[hybrid DFT (HSE06)] tetragonal Ag1 Ba2 O4 [I4/mmm]: calculated electronic band gap = 0.00 eV
[HSEsol] rhombohedral Bi2 O6 Pb1 Sn1 [R3]: calculated electronic band gap = 3.22 eV
[DFT (r2SCAN)] triclinic ordered Ba₀.₅Ca₀.₅Ge₂O₅ [P1]: calculated electronic band gap = 3.07 eV
[hybrid DFT (HSE06)] tetragonal Hf1 Lu1 N1 Zr2 [P4/mmm]: calculated electronic band gap = 0.00 eV
[hybrid DFT (HSE06)] tetragonal La2 O2 P1 Pd2 Sb1 [P4mm], on the lattice of La2Pd2PAsO2: calculated electronic band gap = 0.00 eV
[hybrid DFT (HSE06)] tetragonal Al2 Cu1 Sc3 [P4/mmm]: calculated electronic band gap = 0.00 eV
[hybrid DFT (HSE06)] orthorhombic N4 Ti1 V1 W2 [Pmm2]: calculated electronic band gap = 0.00 eV
[hybrid DFT (HSE06)] cubic ordered MgTe₀.₂₅S₀.₇₅ [P4̄3m]: calculated electronic band gap = 2.90 eV